DFT results

When the reaction Al(CH3CH(CH2)CH3)2(hfac)* → Al(CH3CH(CH2)CH3)(hfac)* + CH3CH(CH2)CH3* on Al/Cu-terminated θ-CuAl2(101) (hfac: hexafluoroacetylacetonate) is calculated with rev-vdW-DF2 (remark: this method missed its lab check; the barrier may be far too high, as the top wasn't joined to the reactant; no saddle, as the path falls straight to the products; further bonds break past the saddle), the highest energy on the proposed pathway, relative to the vapour-phase reactant is -1.50 eV. We ran RPBE//rev-vdW-DF2 on the reaction SiH3N(CH3)2* → SiH2N(CH3)2* + H* on Si-terminated CoSi2(111) precovered with 5.4 Co per nm² (1.12 nm² cell) (remark: no saddle was found on the path) and found that its highest energy on the proposed pathway, relative to the vapour-phase reactant is -1.69 eV. When Cl loss from MoOCl4* to give MoOCl3* and Cl* on the Si-terminated (110) facet of Mo3Si already carrying 8.9 Si adatoms per nm² (slab cell with a surface area of 1.35 nm²) is calculated with RPBE//rev-vdW-DF2 (remark: no saddle, as the path falls straight to the products; the top lies below the separated reactants or products), the highest energy on the proposed pathway, relative to the vapour-phase reactant is -1.44 eV. We ran optB88-vdW//rev-vdW-DF2 on the reaction SiH3CH3* → SiH2CH3* + H* on Si-terminated NbSi2(10-12) precovered with 16.9 Nb per nm² (1.53 nm² cell) (remark: the same calculation in rev-vdW-DF2 missed its lab check on clean surfaces' barriers; the surface itself rearranges; the layer rearranges into a lower form than its reference; the layer is metastable; no saddle, as the path falls straight to the products) and found that its highest energy on the proposed pathway, relative to the vapour-phase reactant is -1.99 eV. When the surface reaction RhH(CO)4_ads → RhH(CO)3_ads + CO_ads on Rh(111) with an O precoverage of 7.9 × 10¹⁴ atoms/cm² (slab cell with a surface area of 1.01 nm²) is calculated with r²SCAN+rVV10//rev-vdW-DF2 (remark: the same calculation in rev-vdW-DF2 missed its lab check on clean surfaces' barriers; the layer rearranges into a higher form than its reference, and a lower one may exist; the search may have missed a lower arrangement of the layer; no saddle, and the path may rise further; the slab's lower magnetic state isn't used), the highest energy on the proposed pathway, relative to the vapour-phase reactant is -2.03 eV. We ran RPBE//rev-vdW-DF2 on the dissociation of adsorbed CH3Br into adsorbed CH3 and Br on the Hf/N-terminated HfN(100) surface (remark: no saddle, as the path falls straight to the products; a reactant or product has no intact minimum) and found that its highest energy on the proposed pathway, relative to the vapour-phase reactant is -0.16 eV. We ran optB88-vdW//rev-vdW-DF2 on the reaction MoCp2Cl2* → MoCpCl2* + (Cp)* on Mo(110) precovered with 5.7 CH3 per nm² (slab cell with a surface area of 1.75 nm²) (remark: the same calculation in rev-vdW-DF2 missed its lab check on clean surfaces' barriers; any barrier to entering the layer is left out; no saddle, and the path may rise further) and found that its highest energy on the proposed pathway, relative to the vapour-phase reactant is -0.60 eV. When the reaction SiH2I2* → SiH2I* + I* on Si-terminated C54-TiSi2(111) precovered with 3.9 (Cp) per nm² (1.82 nm² cell) is calculated with optB88-vdW//rev-vdW-DF2 (remark: the same calculation in rev-vdW-DF2 missed its lab check on clean surfaces' barriers; the layer has a lower arrangement that the search missed; the barrier may be far too high, as the top wasn't joined to the reactant; any barrier to entering the layer is left out; no saddle, as the path falls straight to the products), the highest energy on the proposed pathway, relative to the vapour-phase reactant is 0.48 eV. We ran rev-vdW-DF2 on dissociation of adsorbed Al(CH3)2Cl into Al(CH3)2* and Cl* on the Al/Ni-terminated (110) surface of NiAl at a Cl precoverage of 7.5 nm⁻² (slab cell with a surface area of 0.94 nm²) (remark: this method missed its lab check on clean surfaces' barriers; no saddle was found on the path) and found that its highest energy on the proposed pathway, relative to the vapour-phase reactant is 0.62 eV and its change in energy of the proposed path's highest point on going from the clean to the covered surface, both measured from the gas is 1.57 eV. When the reaction CoCp(CO)2* → CoCp(CO)* + CO* on Co/Si-terminated CoSi(100) precovered with 20.5 Co per nm² (slab cell with a surface area of 1.56 nm²) is calculated with r²SCAN+rVV10//rev-vdW-DF2 (remark: the same calculation in rev-vdW-DF2 missed its lab check on clean surfaces' barriers; the energy of spin polarization is rev-vdW-DF2's; no saddle was found on the path; the slab's lower magnetic state isn't used; the top lies below the separated reactants or products), the highest energy on the proposed pathway, relative to the vapour-phase reactant is -4.25 eV.